First-principles data

[GGA-PBEsol] YTiB4 in Pmmm: longitudinal speed of sound in a polycrystal = 9.629 km/s, transverse speed of sound in a polycrystal = 6.170 km/s, elastic Debye temperature = 933.2 K
[PBEsol+U] NaZnCdGaO₄ in I4̄: longitudinal speed of sound in a polycrystal = 5.065 km/s, transverse speed of sound in a polycrystal = 2.311 km/s, elastic Debye temperature = 327.1 K